Computed values

The etch step (*O)2SiF2 + Cl(g) → (*O)SiClF2 + *O• (Cl• breaking the Si-O back bond, from the Si side; once the site has reacted with 1 HF) on a-SiO$_{2}$ with 4.1 F/nm² (initial Si site coordination: 2 F at 1.56/1.57 Å + 2 O at 1.60/1.60 Å, A$_{cell}$ = 1.45 nm²) was studied in transition-state theory on rev-vdW-DF2//r²SCAN+rVV10 (remark: r2SCAN+rVV10 missed its lab check on barriers; one patch of a glass that a learned potential made; one site of one small amorphous model; semilocal DFT tends to lower or remove radicals' barriers; the surface is metastable, as it has a lower form), where its base-10 logarithm of the forward rate constant in s⁻¹ at 25 °C, with the adsorbed state as the initial state equals -8.3, its base-10 logarithm of the forward rate constant in s⁻¹ at 250 °C, with the adsorbed state as the initial state equals 0.3 and its base-10 logarithm of the forward rate constant in s⁻¹ at 600 °C, with the adsorbed state as the initial state equals 4.9.